Simulation summary

When the metal with the most spin at an O vacancy holding one H (charge 0; with one electron trapped on metals) in a-InGaZnO (In:Ga:Zn = 1:4:1) is calculated with LAK on r2SCAN geometries (remark: not checked against measurements; a learned potential made the glass; the isotropic part lacks core polarization; such forms are almost never the stable ones; most sites may ionize in a larger cell; some sites aren't minima in HSE06), the ¹¹⁵In isotropic hfc, average over 4 sites occupied by In is 6353 MHz, the lowest ¹¹⁵In Fermi contact hyperfine coupling over 4 sites where the metal in question is In is 5092 MHz, the maximum ¹¹⁵In a_iso across the 4 sites where that metal is indium is 7672 MHz and the A_iso of ¹¹⁵In, 1σ scatter over 4 sites where that is In is 1076 MHz.
We ran LAK on r2SCAN geometries on an In atom (neighbours O at 2.07, 2.16, 2.19, 2.25 and 2.32 Å; nearest metal Ga at 2.97 Å; 2.25 Å from the defect) at an O vacancy holding one H (charge 0; as H on metal; the missing O was bonded to 2 In and 2 Zn; nearest metals In at 1.9 Å, Zn at 2.2 Å, In at 2.3 Å, Zn at 2.3 Å and In at 3.3 Å) in a-InGaZnO (In:Ga:Zn = 4:2:3) (remark: not checked against measurements; a learned potential made the glass; the isotropic part lacks core polarization; this form is never the stable one in HSE06) and found that its isotropic hyperfine parameter a for In-115 is 936 MHz, its ¹¹⁵In A-tensor principal value (smallest by absolute value) is 894 MHz, its middle eigenvalue of the In-115 hyperfine matrix (ordered by magnitude) is 896 MHz and its A_max(¹¹⁵In) (hyperfine principal value of largest magnitude) is 1018 MHz.